DFT results

| Formula | Symmetry | Method | Result |
|---|---|---|---|
| LaSc2Fe9 | R-3m | r2SCAN | La 5d contribution to N(EF) in states per eV per La atom 0.28; La 4f contribution to N(EF) in states per eV per La atom 0.089; Sc 3d contribution to N(EF) in states per eV per Sc atom 0.47; Fe 3d contribution to N(EF) in states per eV per Fe atom 0.50 |
| monoclinic Zn₂Ga₃Al₄ | C2/m | r2SCAN | V/N 16.0 Å3/atom |